First-principles data

At the DFT (PBEsol) level, Ca2Au3Ga (Cm) shows a longitudinal sound speed in the polycrystalline material of 3.262 km s⁻¹, a S-wave velocity of the polycrystalline material of 1.458 km s⁻¹ and a Debye temperature from elastic constants of 176.9 K.
According to DFT (PBEsol), Li3Hf2ZrSe6 (P-31m) has a longitudinal sound speed in the polycrystalline material of 4.057 km s⁻¹, a S-wave velocity of the polycrystalline material of 2.439 km s⁻¹ and a Debye temperature from elastic constants of 300.0 K.
According to PET-OMat-S (machine-learned potential), cubic LaPd₂Y (Fm-3m, no. 225) has a longitudinal sound speed in the polycrystalline material of 3.615 km s⁻¹, a S-wave velocity of the polycrystalline material of 1.552 km s⁻¹ and a Debye temperature from elastic constants of 182.3 K.
According to PET-OMAD-S (machine-learned potential), cubic NPtV₃ (Pm-3m, no. 221) has a longitudinal sound speed in the polycrystalline material of 5.975 km s⁻¹, a S-wave velocity of the polycrystalline material of 2.930 km s⁻¹ and a Debye temperature from elastic constants of 431.2 K.
At the HSE06 hybrid DFT level, cubic Bi₄Pd₃PtY₄ (P-43m, no. 215) shows a longitudinal sound speed in the polycrystalline material of 3.927 km s⁻¹, a S-wave velocity of the polycrystalline material of 2.156 km s⁻¹ and a Debye temperature from elastic constants of 245.4 K.
According to SevenNet-l3i5 (machine-learned potential), monoclinic ordered In₀.₂Al₀.₈Sb₀.₄P₀.₆ (Cm, no. 8) has a longitudinal sound speed in the polycrystalline material of 5.258 km s⁻¹, a S-wave velocity of the polycrystalline material of 2.869 km s⁻¹ and a Debye temperature from elastic constants of 324.1 K.
At the DFT (PBEsol) level, cubic Ca₄FH₇ (P-43m, no. 215) shows a longitudinal sound speed in the polycrystalline material of 6.953 km s⁻¹, a S-wave velocity of the polycrystalline material of 4.146 km s⁻¹ and a Debye temperature from elastic constants of 581.8 K.
According to r2SCAN meta-GGA, monoclinic Ag₈Au₂InSn (Cm, no. 8) has a longitudinal sound speed in the polycrystalline material of 3.381 km s⁻¹, a S-wave velocity of the polycrystalline material of 1.448 km s⁻¹ and a Debye temperature from elastic constants of 184.9 K.
At the EAM (force field) level, ZrAuCuAl (F-43m) shows a longitudinal sound speed in the polycrystalline material of 3.703 km s⁻¹, a S-wave velocity of the polycrystalline material of 1.158 km s⁻¹ and a Debye temperature from elastic constants of 150.6 K.
At the DFT (PBEsol) level, Na2LiAc3Sb3H3 (R32) shows a longitudinal sound speed in the polycrystalline material of 3.771 km s⁻¹, a S-wave velocity of the polycrystalline material of 2.216 km s⁻¹ and a Debye temperature from elastic constants of 261.3 K.
According to SevenNet-l3i5 (machine-learned potential), cubic CaInLiZr (F-43m, no. 216) has a longitudinal sound speed in the polycrystalline material of 4.027 km s⁻¹, a S-wave velocity of the polycrystalline material of 2.054 km s⁻¹ and a Debye temperature from elastic constants of 236.7 K.
According to DFT (PBEsol), cubic Hf₃Zn (Pm-3m, no. 221) has a longitudinal sound speed in the polycrystalline material of 3.818 km s⁻¹, a S-wave velocity of the polycrystalline material of 2.103 km s⁻¹ and a Debye temperature from elastic constants of 260.7 K.
At the DFT (PBEsol) level, BaSrCa2N8 (P2) shows a longitudinal sound speed in the polycrystalline material of 5.143 km s⁻¹, a S-wave velocity of the polycrystalline material of 2.786 km s⁻¹ and a Debye temperature from elastic constants of 380.5 K.
According to PET-OMAD-S (machine-learned potential), zinc-blende MgSe (F-43m) has a longitudinal sound speed in the polycrystalline material of 4.245 km s⁻¹, a S-wave velocity of the polycrystalline material of 1.846 km s⁻¹ and a Debye temperature from elastic constants of 209.1 K.
At the DFT (PBEsol) level, tetragonal CoHfMoZr (P4mm, no. 99) shows a longitudinal sound speed in the polycrystalline material of 4.715 km s⁻¹, a S-wave velocity of the polycrystalline material of 2.228 km s⁻¹ and a Debye temperature from elastic constants of 292.7 K.
According to DFT (PBEsol), rhombohedral Pd (R-3m, no. 166) has a longitudinal sound speed in the polycrystalline material of 4.665 km s⁻¹, a S-wave velocity of the polycrystalline material of 1.899 km s⁻¹ and a Debye temperature from elastic constants of 261.5 K. In experiments on Pd (cubic, Fm-3m), the transverse speed of sound is 2.005 km/s (0 K). In experiments on Pd (fcc, Fm-3m), the longitudinal speed of sound is 4540 m/s (293 K) and the Debye temperature is 275 K (calorimetric, approximate).
According to DFT (PBEsol), AlB2PAs2 (Imm2) has a longitudinal sound speed in the polycrystalline material of 7.478 km s⁻¹, a S-wave velocity of the polycrystalline material of 4.515 km s⁻¹ and a Debye temperature from elastic constants of 593.9 K.
According to DFT (PBEsol), LT-GePtTi has a longitudinal sound speed in the polycrystalline material of 5.017 km s⁻¹, a S-wave velocity of the polycrystalline material of 2.529 km s⁻¹ and a Debye temperature from elastic constants of 326.6 K.
According to DFT (PBEsol), orthorhombic B₄HfY (Immm, no. 71) has a longitudinal sound speed in the polycrystalline material of 7.841 km s⁻¹, a S-wave velocity of the polycrystalline material of 5.105 km s⁻¹ and a Debye temperature from elastic constants of 756.2 K.
At the DFT (PBEsol) level, Mn4Zn3GaPb4 (Amm2) (remark: not the ground state) shows a longitudinal sound speed in the polycrystalline material of 3.546 km s⁻¹, a S-wave velocity of the polycrystalline material of 2.058 km s⁻¹ and a Debye temperature from elastic constants of 260.3 K.
According to DFT (PBEsol), orthorhombic AuLaSiZn₂ (Imm2, no. 44) has a longitudinal sound speed in the polycrystalline material of 4.380 km s⁻¹, a S-wave velocity of the polycrystalline material of 2.377 km s⁻¹ and a Debye temperature from elastic constants of 296.9 K.
At the r2SCAN meta-GGA level, Mg2Hf5Zr3Zn2 (Imm2) shows a longitudinal sound speed in the polycrystalline material of 4.098 km s⁻¹, a S-wave velocity of the polycrystalline material of 2.257 km s⁻¹ and a Debye temperature from elastic constants of 270.1 K.
According to MACE-MPA-0 (machine-learned potential), cubic BiCu₄In₄Sb₃ (P-43m, no. 215) has a longitudinal sound speed in the polycrystalline material of 3.096 km s⁻¹, a S-wave velocity of the polycrystalline material of 1.161 km s⁻¹ and a Debye temperature from elastic constants of 136.5 K.
According to HISS, tetragonal ordered Mg₀.₅Cd₀.₅SnP₂ (I-4, no. 82) has a longitudinal sound speed in the polycrystalline material of 5.263 km s⁻¹, a S-wave velocity of the polycrystalline material of 2.865 km s⁻¹ and a Debye temperature from elastic constants of 326.3 K.